{"formula": "Cu2GeS3", "sg": "Imm2", "case": "B substituting for Ge, 1 in 5", "xc": "vdW-DF2", "density of states within about 0.4 eV of the Fermi level [states/eV per atom]": 0.240}